Computed values

methylated amorphous SiO2 (a model of SiOCH), with 2.8 Si-CH3 and 1.4 OH per nm², reaction O-H* + Ru(tmm)(CO)3 → O-Ru(CO)3(tmm·H)* (Ru(tmm)(CO)3 = tricarbonyl(trimethylenemethane)ruthenium) at a full inhibitor layer of (dimethylamino)trimethylsilane (bound by SiMe3(NMe2) + H* → SiC3H9* + C2H7N; 0.7 per nm²), 1.45 nm² cell | r2SCAN+rVV10 (remark: one patch of a glass that a learned potential made; the slab may have a lower form) | reacting H-C distance at the transition state: 1.50 Å | reacting Ru-O distance at the transition state: 2.28 Å | reacting O-H distance at the transition state: 1.14 Å | reacting Ru-C distance at the transition state: 3.34 Å